Computed values

amorphous oxide of In and Zn in the atomic ratio 1:1, O atom (bonded to 3 In and 1 Zn; 3.63 Å from the defect) at interstitial H (charge -1; as H on metal; nearest metals Zn at 1.8 Å, In at 1.9 Å, Zn at 2.0 Å, Zn at 3.0 Å and In at 3.1 Å) by HSE06 on r²SCAN geometries (remark: such values missed their lab check; a learned potential made the glass; it may ionize in a larger cell; usually not the lowest form at this charge) -> ¹⁷O C_Q 1.93 MHz
amorphous In-Ga-Zn oxide (In:Ga:Zn = 5:1:3), O atom (bonded to 2 In and 1 Ga; 3.15 Å from the defect) at an O vacancy holding two H (charge +2; as one H on metal and a hydroxyl; the missing O was bonded to 3 In and 1 Zn; nearest metals In at 2.1 Å, In at 2.1 Å, In at 2.6 Å, Zn at 2.7 Å and In at 3.6 Å) by r²SCAN (remark: such values missed their lab check; a learned potential made the glass; includes a lasting rearrangement of the glass) -> ¹⁷O C_Q 5.12 MHz, asymmetry parameter η of the electric field gradient tensor 0.61
amorphous InGaZnO4 quenched at 3 K/ps, O atom (bonded to 1 In and 3 Ga; 3.97 Å from the defect) at interstitial H (charge +1; as a hydroxyl; nearest metals Ga at 2.4 Å, In at 2.6 Å, Zn at 2.7 Å, Zn at 2.7 Å and Ga at 2.9 Å) by LAK on r²SCAN geometries (remark: such values missed their lab check; a learned potential made the glass) -> ¹⁷O C_Q -2.97 MHz
amorphous In-Ga-Zn oxide (In:Ga:Zn = 2:1:1), O atom (bonded to 3 In and 1 Ga; 3.89 Å from the defect) at interstitial H (charge +1; as a hydroxyl; nearest metals Ga at 2.4 Å, In at 2.5 Å, Zn at 2.6 Å, In at 2.6 Å and Zn at 3.0 Å) by HSE06 on r²SCAN geometries (remark: such values missed their lab check; a learned potential made the glass) -> ¹⁷O C_Q 1.98 MHz
amorphous oxide of Ga and Zn in the atomic ratio 2:1, O atom (bonded to 2 Ga and 1 Zn; 3.00 Å from the defect) at interstitial H (charge +1; as a hydroxyl; nearest metals Ga at 2.2 Å, Ga at 2.3 Å, Ga at 2.6 Å, Ga at 2.8 Å and Ga at 3.4 Å) by LAK on r²SCAN geometries (remark: such values missed their lab check; a learned potential made the glass) -> ¹⁷O C_Q 4.95 MHz
amorphous InGaZnO_x (In/Ga/Zn molar ratio 3/1/1), O atom (bonded to 4 In at 2.14 to 2.28 Å), defect-free, quenched sample 2 by r²SCAN (remark: such values missed their lab check; a learned potential made the glass) -> ¹⁷O C_Q 2.22 MHz, asymmetry parameter η of the electric field gradient tensor 0.34
amorphous InGaZnO_x (In/Ga/Zn molar ratio 4/2/3), O atom (bonded to 3 In and 1 Zn; 3.01 Å from the defect) at an O vacancy (charge 0; the missing O was bonded to 2 In and 1 Ga; nearest metals Ga at 1.4 Å, In at 1.8 Å, In at 2.3 Å, Zn at 2.7 Å and Zn at 3.4 Å) by LAK on r²SCAN geometries (remark: such values missed their lab check; a learned potential made the glass) -> ¹⁷O C_Q -2.14 MHz
amorphous InGaZnO_x (In/Ga/Zn molar ratio 1/1/2), O atom (bonded to 2 In and 2 Zn; 3.45 Å from the defect) at an O vacancy holding two H (charge +2; as one H on metal and a hydroxyl; the missing O was bonded to 1 In, 1 Ga and 2 Zn; nearest metals In at 2.0 Å, Zn at 2.2 Å, Zn at 2.4 Å, Ga at 2.6 Å and Zn at 3.5 Å) by r²SCAN (remark: such values missed their lab check; a learned potential made the glass; includes a lasting rearrangement of the glass) -> ¹⁷O C_Q 4.09 MHz, asymmetry parameter η of the electric field gradient tensor 0.51
amorphous InGaZnO_x (In/Ga/Zn molar ratio 2/3/1), O atom (neighbours Ga at 1.95 Å (which has 5 O), Zn at 1.99 Å (4 O), In at 2.13 Å (6 O); 3.48 Å from the defect) at an O vacancy (charge 0; the missing O was bonded to 1 In and 2 Ga; nearest metals In at 1.4 Å, Ga at 2.0 Å, Ga at 2.5 Å, Zn at 3.5 Å and Ga at 3.5 Å) by LAK on r²SCAN geometries (remark: such values missed their lab check; a learned potential made the glass) -> ¹⁷O C_Q -2.80 MHz, asymmetry parameter η of the electric field gradient tensor 0.30